{"formula": "LiB18N18", "sg": "P-3m1", "case": "no spin", "xc": "r2SCAN+D4", "volumetric mass density [g/cm3]": 2.29}
{"formula": "W2O9S", "sg": "P21/c", "xc": "HSE06+D3", "computed minimum direct band gap [eV]": 2.81, "computed electronic band gap Eg with SOC included [eV]": 2.72, "volumetric mass density [g/cm3]": 5.96, "formation energy with respect to competing phases [meV atom⁻¹]": 25}
{"formula": "Ti4VO8", "sg": "P1", "xc": "r2SCAN+U", "net magnetization [Bohr magnetons per atom]": 0.00}
{"formula": "L12 AlZr3(111)", "xc": "r²SCAN", "surface energy per unit area [J/m2]": 1.81}
{"formula": "HfSe2S(10-2)", "sg": "P21/m", "xc": "r2SCAN+rVV10", "surface energy per unit area [J/m2]": 0.29}
{"formula": "PdAl3", "sg": "P63/mmc", "case": "(10-12) surface", "xc": "PBEsol", "remark": "perhaps lowered by a distortion", "surface energy per unit area [J/m2]": 0.77}
{"formula": "La3NTe3(100)", "sg": "Pnma", "xc": "r2SCAN+rVV10", "surface energy per unit area [J/m2]": 0.65}
{"formula": "Ta2TiSi6", "sg": "C222", "xc": "r²SCAN", "net magnetization [Bohr magnetons per atom]": 0.00}
{"formula": "RhNiV", "sg": "Imm2", "xc": "r²SCAN", "maximum on-site magnetic moment [μ_B]": 0.34, "saturation magnetization [T]": 0.00, "Fermi-level spin polarization magnitude [%]": 0.00, "energy by which FM order is favored over the best competing order [meV per magnetic atom]": -6}
{"formula": "Nb6Li5RbO12", "sg": "P-3", "xc": "r²SCAN", "V/N [Å3/atom]": 11.3}
{"formula": "K2CuGaAs2", "sg": "Ibam", "xc": "DD-r2SCANH with spin-orbit coupling", "computed bandgap energy [eV]": 1.64}
{"formula": "In12Tl2Mg5Si5As4P20", "sg": "I-42m", "xc": "G0W0 with spin-orbit coupling", "computed bandgap energy [eV]": 1.19}
{"formula": "W4HfC5(0001)", "sg": "P63/mmc", "xc": "r²SCAN", "surface energy per unit area [J/m2]": 4.11}
{"formula": "La3O4", "sg": "P-3m1", "xc": "r²SCAN", "incompressibility [GPa]": 91}
{"formula": "Ba2SrBeO4", "sg": "C2/c", "xc": "r2SCAN+rVV10", "heat of formation [eV atom⁻¹]": -2.94}
{"formula": "Mg2Al2Se5", "sg": "C2", "xc": "r2SCAN+rVV10", "incompressibility [GPa]": 42}
{"formula": "InHgKRb2TeS3", "sg": "P21/c", "xc": "HSE06", "computed bandgap energy [eV]": 2.41}
{"formula": "TiFe8O14", "sg": "R3", "xc": "r2SCAN+U", "maximum on-site magnetic moment [μ_B]": 4.00, "saturation magnetization [T]": 0.49, "energy by which FM order is favored over the best competing order [meV per magnetic atom]": -205}
{"formula": "Bi3SbS6", "sg": "Pmc21", "xc": "r2SCAN+D4", "heat of formation [eV atom⁻¹]": -0.41}
{"formula": "ordered K1.5Na0.5Sn2O3", "sg": "R3", "xc": "r2SCAN+rVV10", "volumetric mass density [g/cm3]": 4.36, "formation energy with respect to competing phases [meV atom⁻¹]": 46, "E_coh per atom [eV atom⁻¹]": 4.10}
{"formula": "Bi2Mg6O9", "sg": "P-1", "xc": "r2SCAN+U", "V/N [Å3/atom]": 11.6}
{"formula": "CoAl", "sg": "Imma", "xc": "r²SCAN", "V/N [Å3/atom]": 12.1}
{"formula": "neodymium iridate", "sg": "Fd-3m", "xc": "r²SCAN", "V/N [Å3/atom]": 12.8}
{"formula": "Sc4GeN3", "sg": "P63/mmc", "xc": "r²SCAN", "heat of formation [eV atom⁻¹]": -1.83}
{"formula": "Al3CuSi2O10", "sg": "Pca21", "xc": "r²SCAN", "volumetric mass density [g/cm3]": 3.55, "formation energy with respect to competing phases [meV atom⁻¹]": 50, "E_coh per atom [eV atom⁻¹]": 6.01}
{"formula": "W4Nb2Ta7NaSe2", "sg": "P4/mmm", "xc": "r²SCAN", "computed bandgap energy [eV]": 0.00}
{"formula": "AgCu3I4", "sg": "Pmn21", "xc": "HSE06 with spin-orbit coupling", "computed bandgap energy [eV]": 2.30}
{"formula": "Cs2Ba4Sc20Hf2Ge6N17", "sg": "I4/mmm", "xc": "r²SCAN", "V/N [Å3/atom]": 17.8}
{"formula": "Cu6Ca2Li4As4S13", "sg": "I-42m", "xc": "HSE06", "V/N [Å3/atom]": 21.6}
{"formula": "Zr3Ni", "sg": "Pnma", "case": "(100) surface, no spin", "xc": "r²SCAN", "work function [eV]": 3.52}
{"formula": "FeMn2NaO6", "sg": "Pnma", "xc": "r2SCAN+U, with faces that a learned potential relaxed and DFT didn't", "5 nm particle formation energy from slabs optimized with a machine learning potential rather than DFT [eV atom⁻¹]": -1.771}
{"formula": "MgZn4S5", "sg": "Imm2", "xc": "r²SCAN", "shear elastic modulus [GPa]": 33, "Young's modulus [GPa]": 86}